crystal & symmetry & case & functional & DD-RSH-CAM electron affinity [eV] & ionisation energy of the most stable surface (DD-RSH-CAM) [eV] \\
\hline
Mg2CdSe3 & Cc & (010) surface & DD-RSH-CAM, as a correction to r2SCAN & 3.65 & 7.26 \\
ordered Ga0.5Al0.5Sb (11-20) surface & #160 & - & DD-RSH-CAM, as a correction to r2SCAN & 3.87 & 4.98 \\